Computed values

Formula & Symmetry & Theory & Result \\
\hline
dolomite-type BaTi(BO3)2 & R-3 & r2SCAN & V$_{zz}$(Ba) 3.35 ×10²¹ V/m²; Ba-site field-gradient asymmetry parameter 0.00; modulus of the barium nuclear quadrupole coupling e²Qq/h 19.1 MHz; max. NQR freq. (Ba) 9.57 MHz; V$_{zz}$(Ti) 0.75 ×10²¹ V/m²; Ti-site field-gradient asymmetry parameter 0.00 \\
LaPt$_4$Zn & Cmmm, #65 & r2SCAN & ε$_2$ at 3 eV excluding the intraband (Drude) term 14; ε$_2$ at 5 eV excluding the intraband (Drude) term 6.9 \\